* orthorhombic HfZr₃SiC₂ (Cmcm): LDA (remark: doubtful: it includes the strain energy of another functional's geometry) mixing enthalpy with respect to Cmcm Zr₄SiC₂ and Cmcm Hf₄SiC₂ 5.655 meV atom⁻¹